{"compound": "Be3HgS2Te2", "space_group": "R3m, #160", "method": "PBE", "reciprocal of the direction-averaged inverse hole effective mass [mₑ]": 0.325, "G_VRH [GPa]": 31.28, "E_VRH [GPa]": 79.85, "elastic stiffness constant C11 [GPa]": 98.38, "elastic stiffness constant C12 [GPa]": 38.74}
{"compound": "ordered Sn0.5Si0.5Se2", "space_group": "P2, #3", "method": "TPSS", "reciprocal of the direction-averaged inverse hole effective mass [mₑ]": 1.051}
{"compound": "BiNbO4", "space_group": "Cmmm", "method": "PBE", "reciprocal of the direction-averaged inverse hole effective mass [mₑ]": 0.381}
{"compound": "ZrGeSi2O8", "space_group": "P3m1, #156", "system": "on the lattice of TiGeSi2O8", "method": "AM05", "reciprocal of the direction-averaged inverse hole effective mass [mₑ]": 1.984}
{"compound": "ordered Hf0.5Zr0.5SnSe4", "space_group": "C2, #5", "method": "PBE", "remark": "doubtful", "reciprocal of the direction-averaged inverse hole effective mass [mₑ]": 0.661}
{"compound": "TaNbO5", "space_group": "Pm, #6", "system": "-1% biaxial strain in the (001) plane", "method": "r2SCAN", "remark": "doubtful", "reciprocal of the direction-averaged inverse hole effective mass [mₑ]": 2.101}
{"compound": "ordered Ge2PBr0.5Cl0.5", "system": "freestanding sheet, +1.5% uniaxial strain in its plane, at right angles to a shortest lattice vector", "method": "LDA", "remark": "doubtful", "reciprocal of the direction-averaged inverse hole effective mass [mₑ]": 0.744}
{"compound": "SiO2", "space_group": "C2221", "system": "-4.5% biaxial strain in the (100) plane, other dimensions held", "method": "r2SCAN", "remark": "doubtful", "reciprocal of the direction-averaged inverse hole effective mass [mₑ]": 2.179}
{"compound": "GeTiO4", "space_group": "P-421m, #113", "system": "+0.8% biaxial strain in the (001) plane", "method": "PBE", "reciprocal of the direction-averaged inverse hole effective mass [mₑ]": 1.806, "E_strained − E_unstrained [meV atom⁻¹]": 1.095, "average of the two in-plane principal stresses (tension taken as positive) [GPa]": 2.468}
{"compound": "Sc3In2N5", "space_group": "R-3m", "system": "-3.6% uniaxial strain along [0001], other dimensions held", "method": "PBEsol", "reciprocal of the direction-averaged inverse hole effective mass [mₑ]": 0.581, "E_strained − E_unstrained [meV atom⁻¹]": 18.72, "uniaxial stress (+ tensile, − compressive) [GPa]": -14.06}
{"compound": "ordered Ba0.5Sr0.5ZrO3", "space_group": "Imm2, #44", "method": "PBEsol", "remark": "doubtful", "reciprocal of the direction-averaged inverse hole effective mass [mₑ]": 2.381}
{"compound": "La2Pt2O7", "space_group": "Fd-3m", "method": "PBEsol", "reciprocal of the direction-averaged inverse hole effective mass [mₑ]": 1.546}
{"compound": "Ba3ZrTi2O9", "space_group": "Amm2, #38", "system": "+3% biaxial strain in the (100) plane", "method": "PBE", "reciprocal of the direction-averaged inverse hole effective mass [mₑ]": 1.488, "average of the two in-plane principal stresses (tension taken as positive) [GPa]": 3.917}
{"compound": "CdZn5O6", "space_group": "P3m1, #156", "method": "LDA", "remark": "doubtful: the gap is so narrow that the bands may be inverted", "reciprocal of the direction-averaged inverse hole effective mass [mₑ]": 0.323}
{"compound": "Cs2RbAsBr6", "space_group": "Fm-3m, #225", "system": "+1% biaxial strain in the (001) plane", "method": "r2SCAN", "reciprocal of the direction-averaged inverse hole effective mass [mₑ]": 1.221, "E_strained − E_unstrained [meV atom⁻¹]": 0.850, "average of the two in-plane principal stresses (tension taken as positive) [GPa]": 0.388}
{"compound": "TiSi2O6", "space_group": "C222", "system": "-2.25% biaxial strain in the (100) plane", "method": "PBEsol", "reciprocal of the direction-averaged inverse hole effective mass [mₑ]": 2.100, "average of the two in-plane principal stresses (tension taken as positive) [GPa]": -3.409}
{"compound": "YScGaN3", "space_group": "Imm2, #44", "method": "MS2", "reciprocal of the direction-averaged inverse hole effective mass [mₑ]": 0.468}
{"compound": "ordered MgGe0.5Si0.5N2", "space_group": "Pc, #7", "system": "+1.2% uniaxial strain along [100]", "method": "PBEsol", "reciprocal of the direction-averaged inverse hole effective mass [mₑ]": 1.661, "E_strained − E_unstrained [meV atom⁻¹]": 1.262, "uniaxial stress (+ tensile, − compressive) [GPa]": 3.112}
{"compound": "TiSiC2", "space_group": "P3m1, #156", "system": "+2.4% biaxial strain in the (0001) plane", "method": "PBE", "reciprocal of the direction-averaged inverse hole effective mass [mₑ]": 0.382, "E_strained − E_unstrained [meV atom⁻¹]": 12.18, "average of the two in-plane principal stresses (tension taken as positive) [GPa]": 6.754}
{"compound": "CdZnTe2", "space_group": "P3m1", "method": "PBE+D3(BJ)", "reciprocal of the direction-averaged inverse hole effective mass [mₑ]": 0.201}
{"compound": "Ba2TiSnO6", "space_group": "P4/mmm, #123", "system": "+1.5% uniaxial strain along [110]", "method": "PBE", "remark": "doubtful", "reciprocal of the direction-averaged inverse hole effective mass [mₑ]": 1.159}
{"compound": "Pb2BiNbO6", "space_group": "Amm2, #38", "system": "-3% biaxial strain in the (010) plane", "method": "RPBE", "remark": "doubtful: it relaxed to a cell whose proportions differ from the given one's by over 8%", "reciprocal of the direction-averaged inverse hole effective mass [mₑ]": 0.813, "E_strained − E_unstrained [meV atom⁻¹]": 7.909, "average of the two in-plane principal stresses (tension taken as positive) [GPa]": -2.266}
{"compound": "ordered AlSeCl0.5Br0.5", "space_group": "Pmm2, #25", "method": "PBE+D3(BJ)", "reciprocal of the direction-averaged inverse hole effective mass [mₑ]": 0.466, "G_VRH [GPa]": 23.98, "E_VRH [GPa]": 56.80, "Poisson's ratio (Hill)": 0.184}
{"compound": "ordered Ge0.2Si0.8C", "space_group": "I-4m2, #119", "system": "-2.4% uniaxial strain along [110]", "method": "PBEsol", "reciprocal of the direction-averaged inverse hole effective mass [mₑ]": 0.462, "E_strained − E_unstrained [meV atom⁻¹]": 5.794, "uniaxial stress (+ tensile, − compressive) [GPa]": -7.103}